gas-phase ligand-exchange reaction Nb(CH₃O)₅ + Zn(C₂H₅)₂ → Nb(C₂H₅)(CH₃O)₄ + Zn(C₂H₅)(CH₃O) / ωB97M-V//ωB97X-D3(BJ) (remark: not checked against measurements) / ΔH of reaction at 298 K 67.7 kJ/mol / ΔG_r at 1 bar and 100 °C 64.4 kJ/mol / ΔG_r at 1 bar and 200 °C 63.7 kJ/mol / ΔG_r at 1 bar and 300 °C 63.0 kJ/mol / ΔG_r at 1 bar and 400 °C 62.4 kJ/mol